Computed values

We ran r2SCAN+U+rVV10 on NaCdCrCl6 (space group P-31c) and found that its conduction-band effective mass parallel to the ab plane is 21 m₀ and its effective mass of electrons along the crystallographic c axis is 12 m₀.
When DySmNBrCl2 (space group C2/m) is calculated with r2SCAN+rVV10 shifted to the HSE06 gap (remark: 4f levels left out), the direct absorption edge (α = 1 μm⁻¹) is 3.86 eV, the calculated absorption onset relative to the band gap is 0.78 eV, the direct absorption edge (α = 10 μm⁻¹) is 4.45 eV, the direct contribution to the absorption coefficient at 589 nm is 0.00 per μm and the photovoltaic efficiency limit of a 0.5 μm film from direct optical transitions is 0.1 %.
When TeSe4 (space group Cc) is calculated with r2SCAN + SOC, the VB spin splitting is 68 meV, the k-linear spin-splitting coefficient of the valence band is 0.46 eV Å and the conduction band spin-splitting energy is 88 meV.
When SrCu6Sb4 (space group P-6) is calculated with r2SCAN, the Sr-4d N(EF) per eV per Sr atom is 0.32, the Cu-3d N(EF) per eV per Cu atom is 0.13, the Sb-5s N(EF) per eV per Sb atom is 0.067 and the Sb-5p N(EF) per eV per Sb atom is 0.54.